Computed values

RPBE//rev-vdW-DF2 run on atomic I adsorbed on Mo/N-terminated β-Mo2N(001) (remark: the same calculation in rev-vdW-DF2 missed its lab check) finished: E_ad (negative = bound) = -3.06 eV, formation energy w.r.t. HI(g) + H2(g) = -2.02 eV
DFT-HSE06 run on AlN, Ca substitutional on Al (Ca_Al) (remark: a lower state may be missing; not checked against measurements) finished: luminescence band width at 300 K for capture of an electron by the defect with charge 0 = 0.59 eV
ωB97M-V//r2SCAN+rVV10 with a CCSD(T) cluster correction run on silicon (100)-(2×1) with a single hydrogen on each dimer atom, etch step (*Si)2(*SiH)SiF + HF(g) + H2O(g) → (*Si)(*SiH)SiF2 + *SiH + H2O(g) (HF breaking the Si-Si back bond, with H2O as the proton's relay), simulation cell with a 1.18 nm² cross-section parallel to the surface (remark: not checked against measurements) finished: pre-reaction coadsorption energy of both molecules, negative when bound = -0.80 eV, ΔE_rxn (separated reactants → separated products) = -0.79 eV, reaction energy from the separated reactants to the adsorbed products, before desorption = -1.14 eV, product desorption energy = 0.36 eV
LAK run on La3B2N4 (space group Immm), crystal structure from r²SCAN, cell edges a, b, c in order of increasing length finished: product of bulk resistivity and electron mean free path for current along a, with constant mean free path = 32.4 ×10⁻¹⁶ Ω m², product of bulk resistivity and electron mean free path for current along b, with constant mean free path = 45.0 ×10⁻¹⁶ Ω m², resistivity–mean free path product for transport along c, constant-λ approximation = 78.7 ×10⁻¹⁶ Ω m², resistivity × mean free path (constant MFP, based on direction-averaged conductivity) = 45.6 ×10⁻¹⁶ Ω m²
LAK on r2SCAN geometries run on amorphous Ga2O3, Ga atom (neighbours O at 1.83, 1.87, 1.87 and 1.88 Å; nearest metal Ga at 2.97 Å; 4.08 Å from the defect) at an O vacancy holding one H (charge 0; as H on metal; the missing O was bonded to 3 Ga; nearest metals Ga at 2.2 Å, Ga at 2.4 Å, Ga at 2.6 Å, Ga at 3.1 Å and Ga at 3.3 Å) (remark: a learned potential made the glass; this form is never the stable one in HSE06) finished: s-orbital spin population in the atom's PAW sphere = 0.002 electrons, α minus β p-electron population in the atom's PAW sphere = 0.003 electrons, d spin density integrated over the atom's PAW sphere = 0.001 electrons
r2SCAN+rVV10//rev-vdW-DF2 run on elementary step Ni(CH2CHCH2)* → Ni(CH2CHCH)* + H* on NiAl(110) (Al/Ni termination, Al(CH3) precoverage 6.4 nm⁻²), 0.94 nm² of surface per periodic cell (remark: the same calculation in rev-vdW-DF2 missed its lab check on clean surfaces' barriers; the layer rearranges into a higher form than its reference, and a lower one may exist; an adsorbed state may be short-lived) finished: E_a,rev (from separately adsorbed products) = 0.08 eV
HSE06 + Boltzmann transport with a constant mean free path run on BaMg2Sn2 (space group P4/nmm), structure optimized with r2SCAN (remark: not checked against measurements) finished: Δρ_⊥/ρ_0 (orbital, averaged over three axes, Bλ = 100 T·nm) = 4.4 %, Δρ_⊥/ρ_0 (orbital, averaged over three axes, Bλ = 1000 T·nm) = 110 %, orbital Δρ/ρ (B ∥ I, three-axis average, Bℓ = 100 T nm) = 1.1 %, orbital Δρ/ρ (B ∥ I, three-axis average, Bℓ = 1000 T nm) = 8.3 %
DFT-r2SCAN run on the fcc Cu(111) / 4 atomic planes of fcc Rh(111) / fcc Cu(111) junction, listed from the bottom up, strained by up to 3.9%, close-packed rows parallel, the two leads aligned (remark: an idealized interface) finished: net sheet charge density of the lower Cu (Bader partitioning) = 1.4 e/nm², Bader charge transfer per unit area, Rh (positive when the Rh donates electrons) = -2.9 e/nm², net Bader charge per unit area of the upper Cu = 1.4 e/nm²
ωB97X-D3(BJ) run on gaseous HfF4(py)⁻, doublet, anion of: tetrafluoro(pyridine)hafnium finished: ZPE correction = 2.609 eV
ωB97M-V//r2SCAN+rVV10 run on otherwise H-covered Si(001)-2×1, reaction Ge2H5* → GeH* + GeH4(g) (elimination from an adsorbed fragment; the group's GeH3 leaves with one of its own H atoms) at the two atoms of one dimer (Ge-Ge2H5 and Ge-H), 2.36 nm² cell (remark: not checked against measurements) finished: overall reaction energy, products separated = 1.64 eV, ΔE_rxn (adsorbed products, before desorption) = 1.34 eV, desorption energy of the gaseous product = 0.30 eV
PBE0-D3(BJ)//ωB97X-D3(BJ) run on gaseous MoCpF2⁺, triplet, cation of: (cyclopentadienyl)difluoromolybdenum (remark: the singlet is spin-contaminated, so the true gap may differ much; a ground state's spin is unsure) finished: electronic energy difference (singlet minus triplet) = 0.21 eV
DFT-HSE06 run on near-interface Si dangling bond with three Si back-bonds at HfO2/Si(001), 0.6 Å into the Si from interface 1, the upper (001) face of Si against HfO2, total charge +1, reaction: among the atoms of Si-H + H on an anion, a step that breaks Si-H and O-H and forms Si-H and O-H (remark: one path at one site in one model; the end differs between HSE06 and r2SCAN; this method missed its lab check) finished: final-state energy E_FS measured from the separated neutral dangling bond, gas-phase H2 and hole at the top of the Si valence band = -1.42 eV
scalar-relativistic r2SCAN run on isolated neutral Cd–Au atom pair, lowest electronic state found, unrestricted calculation finished: ⟨S**2⟩ at r = 0.4 Å = 0.76, ⟨S**2⟩ at r = 0.45 Å = 0.86, ⟨S**2⟩ at r = 0.5 Å = 1.76, ⟨S**2⟩ at r = 0.6 Å = 0.75, ⟨S**2⟩ at r = 0.7 Å = 0.76, ⟨S**2⟩ at r = 0.8 Å = 0.76
RPBE//rev-vdW-DF2 run on reaction N2* → 2 N* on Sc/Si-terminated ScSi(010) (axes c < a < b) (remark: not checked against measurements) finished: ΔE of reaction with adsorbates at infinite separation = -0.65 eV
r2SCAN+rVV10 run on monoclinic (P21/c) HfO2 with Ti on 6.25% of the cation sites, stress-free, one quasi-random Hf30Ti2O64 cell finished: mass density ρ = 9.895 g/cm³, effective polar vibrational mode frequency = 340 cm-1
DFT-HSE06 run on oxygen vacancy (V_O) close to the interface between amorphous SiO2 and amorphous InGaZnO4 (model 2), 3.0 Å from interface 2 in a-SiO2, coordinated by 2 Si (remark: one site in one model) finished: total spin magnetization in charge state 0 = 0.00 Bohr magnetons, shortest distance between Si atoms on opposite sides of the vacancy, charge state 0 = 2.39 Å
DFT-r2SCAN run on TiN(001)/a-HfO2/a-SiO2/TiN(001) with 1.7 nm⁻² of excess O, O atom (bonded to 3 Hf at 2.11 to 2.13 Å; 2.7 Å from the defect's centre; 4.3 Å into the amorphous HfO2 from the electrode's outer plane) at H on O's site (2.1 Å into the amorphous HfO2 from the electrode's outer plane) in a stack (remark: one small model of the interface) finished: ground-state atoms-in-molecules (AIM) charge on O = -1.34 e, occupancy gain of the atom carrying the core hole (states within about ±1 eV of E_F) = 0.00
rev-vdW-DF2 run on reaction Ta(CH3NCH2)(N(CH3)2)* → Ta(N(CH3)2)* + CH3NCH2* on Si-terminated TaSi2(10-12) (remark: the saddle has no imaginary mode on a rigid slab; the barrier may be too low, as DFT didn't follow the whole path) finished: length of the breaking Ta-N bond in the transition state = 2.93 Å, net Bader charge on the adsorbate in the activated complex = -0.09 e, zero-point energy correction to the forward activation energy = -0.02 eV
transition-state theory on rev-vdW-DF2 with r2SCAN+rVV10's prefactor run on isolated Ti atom on Ru(0001) precovered with 1 ML of fcc-site H (remark: the same calculation in r2SCAN+rVV10 missed its lab check on barriers; it has partly or wholly broken a bond of the surface) finished: surface-diffusion hop rate per path, lowest-barrier direction, 25 °C = 650 s⁻¹, surface-diffusion hop rate per path, lowest-barrier direction, 100 °C = 61000 s⁻¹, surface-diffusion hop rate per path, lowest-barrier direction, 250 °C = 1.1e+07 s⁻¹, surface-diffusion hop rate per path, lowest-barrier direction, 400 °C = 1.9e+08 s⁻¹
PBE0-D3(BJ)//ωB97X-D3(BJ) run on gas-phase dissociative electron attachment e⁻ + ZrCl3(dmp) → ZrCl3 + dmp⁻, dmp: 3-dimethylaminopropyl (remark: not checked against measurements) finished: thermochemical onset at 0 K = 3.76 eV
ωB97X-D3(BJ) run on the reactant complex of the gas-phase reaction CoCp(CO) + cyclo[NHSiH2NHSiH2] → CoH(cyclo[NSiH2NHSiH2])Cp(CO), triplet; second reactant: a molecular model of a silazane ring of two Si; surface modeled: silicon nitride finished: length of the H–N bond that is cleaved in the reaction = 1.01 Å, Mayer bond order for the hydrogen–nitrogen bond that undergoes cleavage in the reaction = 0.93, Co–H separation for the bond created by the reaction = 2.66 Å, Co-H Mayer bond order (bond formed by the reaction) = 0.02, Co–N separation for the bond created by the reaction = 2.19 Å, Co-N Mayer bond order (bond formed by the reaction) = 0.27
DFT-HSE06 run on sodium atom replacing tungsten in a free-standing 2H-WS2 monolayer (remark: a charge is only barely stable; such values missed their lab check) finished: (−1/−2) double acceptor level above the valence band = 2.30 eV, (−1/−2) double acceptor level below the conduction band = 0.06 eV, defect level ε(-1/-2) with respect to the vacuum level = -3.81 eV
HSE06 on r2SCAN geometries run on interstitially incorporated Y in amorphous Al2O3, electron chemical potential at midgap (remark: not checked against measurements; a learned potential made the glass) finished: energetically favoured charge state = 3 e
r2SCAN+rVV10 run on Pca2₁ ZrO2 with 6.25% Ce on the cation sites, (001) film, biaxial strain ε = -3%, one quasi-random cation arrangement in a Zr30Ce2O64 cell (remark: not checked against measurements) finished: ε_r^S (static, mean) = 24.2, κ along the surface normal of the film (static, fixed strain) = 27.9, mean high-frequency relative permittivity = 5.20, static dielectric constant for E ∥ a (long axis), clamped cell = 20.4, κ along b (static, fixed strain) = 24.3, clamped static relative permittivity along the polar axis c = 27.9
a collision-limit estimate on CCSD(T)//PBE0-D3(BJ) run on gas-phase reaction TeH(nPr) → TeH + nPr (remark: not checked against measurements; spin-orbit coupling is treated only roughly) finished: upper limit of log10 k∞ (k∞ in s⁻¹) at 200 °C = -6.0, upper limit of log10 k∞ (k∞ in s⁻¹) at 300 °C = -1.8, upper limit of log10 k∞ (k∞ in s⁻¹) at 400 °C = 1.1
DD-PBE0 on HSE06 geometries run on InGaZnO4 (space group P2/m), F on O's site next to N on O's site, Ga and Zn ordered in rows, charge +1, spin 1/2, on the O site with 2 Ga and 2 Zn at a mean 2.03 Å and the O site with 3 In and 1 Zn at a mean 2.12 Å, about Cs symmetry finished: summed spin population Σρ(F) = 0.01 electrons, summed spin population Σρ(Ga) = -0.01 electrons, summed spin population Σρ(In) = 0.00 electrons, summed spin population Σρ(N) = 0.86 electrons, summed spin population Σρ(O) = 0.13 electrons, summed spin population Σρ(Zn) = 0.02 electrons
RPBE//rev-vdW-DF2 run on decomposition of adsorbed Co(CO)2 to adsorbed Co(CO) and adsorbed CO on Co/Si-terminated CoSi(100) (remark: this method puts whole depositions too far uphill) finished: ΔE of reaction with adsorbates at infinite separation = 0.04 eV
rev-vdW-DF2 run on atomic Br adsorbed on Al/Sc-terminated Al3Sc(111) precovered with 13.8 Al per nm², 1.16 nm² of surface per periodic cell finished: net charge of the adsorbed species by Bader analysis = -0.80 e, ΔWF on adsorption = 0.12 eV, maximum harmonic vibrational wavenumber of the adsorbate = 126 cm-1
RPBE run on Rh4/Ag(111), not reacted with the substrate (remark: the same calculation in r2SCAN+rVV10 missed its lab check; its magnetic state differs between methods) finished: energy of the heaped or upright form less the flat-lying form = 0.71 eV
ωB97M-V//r2SCAN+rVV10 run on C2H4 adsorbed on 4H-SiC(0001), with one H on each top Si atom, coverage 1.02 per nm², intact (remark: not checked against measurements) finished: energy of adsorption, negative when adsorption is favorable = -0.17 eV
DFT-r2SCAN run on a-In–Ga–Zn–O with cation ratio In:Ga:Zn = 4:1:1, In atom (with a share of the trapped electrons; neighbours O at 2.07, 2.10, 2.30 and 2.43 Å; nearest metal Ga at 2.80 Å; 1.67 Å from the defect) at an O vacancy (charge 0; the missing O was bonded to 1 In, 1 Ga and 2 Zn; nearest metals Ga at 1.6 Å, In at 1.7 Å, Zn at 2.4 Å, Zn at 2.5 Å and Zn at 3.5 Å) (remark: such values missed their lab check, which had only other elements; a learned potential made the glass) finished: ¹¹⁵In NMR quadrupolar coupling parameter C_Q = 277 MHz, EFG asymmetry parameter η = 0.39
one-shot HSE06 on r2SCAN+rVV10 orbitals and geometries run on a free-standing (001) film of 6 cation layers cut from α-PbO2-type (Pbcn) GeO2, indexed on a 4.3 × 5.3 × 4.8 Å cell, bare (remark: not checked against measurements; the k-mesh can miss a band edge) finished: VBM depth below the mean vacuum level of the two faces = 8.80 eV, electron affinity averaged over both surfaces = 4.78 eV, calculated bandgap energy (counting any surface states) = 4.0 eV